Computed values

According to DFT (r2SCAN), SrPd5Ga2 in Immm ((100) plane strained biaxially by +1.2%) has a longest distance from Sr to its first shell of neighbours of 3.934 Å and a strain normal to the (100) plane of -1.333 %.

According to DFT (r2SCAN), Sr12Si3GeO4 in Pm (-3% strain applied along the [001] axis) has a longest distance from Sr to its first shell of neighbours of 2.575 Å and a mean transverse strain of 0.625 %.